When Ba2CoO4 [Pnma] is calculated with r2SCAN+U, the density is 5.61 g/cm³. When MnPd4CuGa2 [P4/mmm] is calculated with r²SCAN, the density is 10 g/cm³. We ran r2SCAN+rVV10 on Ba6AgO2 [C2/c] and found that its density is 3.98 g/cm³. We ran r2SCAN+rVV10 on BaCu2HfSe4 [I222] and found that its density is 5.97 g/cm³. When SrCa3(CO3)4 [R32] is calculated with r²SCAN, the density is 2.86 g/cm³. When Sr2Pb2HoCu3O8 [P4/mmm] is calculated with r²SCAN, the density is 7.84 g/cm³. When La4PtAg3 [Pmm2] is calculated with r²SCAN (remark: elastically unstable), the density is 8.00 g/cm³. When ThCu2Ge2 [I4/mmm] is calculated with r²SCAN, the density is 9.55 g/cm³.